Calculated properties

| crystal | symmetry | theory | result |
|---|---|---|---|
| Cs2SiP2 | Ibam | r2SCAN meta-GGA | density ρ 3.53 g/cc; E_hull (compound itself excluded from the hull) -133 meV atom⁻¹; cohesive energy Ec 3.18 eV atom⁻¹ |
| Mn2VF6 | P-31m | r2SCAN meta-GGA | maximum on-site magnetic moment 4.23 μB; μ_0M_s 0.73 T; energy of the lowest non-ferromagnetic order relative to the ferromagnetic state -17 meV per magnetic atom |
| Rb2AgCoCl6 | P4/mmm | r2SCAN+U+rVV10 | density ρ 3.70 g/cc; E_hull (compound itself excluded from the hull) 20 meV atom⁻¹; Fermi-level density of states 0.16 per eV per atom |
| Hf2GeN4 | Fd-3m | r2SCAN meta-GGA | density ρ 9.48 g/cc; E_hull (compound itself excluded from the hull) 123 meV atom⁻¹; cohesive energy Ec 6.29 eV atom⁻¹; Fermi-level density of states 0.08 per eV per atom |